Calculated properties

## one Cs atom on free-standing monolayer 1H-NbS2 with two S vacancies, one in each face and as close as they can be
RPBE on rev-vdW-DF2 geometries results
remark: not checked against measurements
barrier to cross the sheet from its landing position: 5.05 eV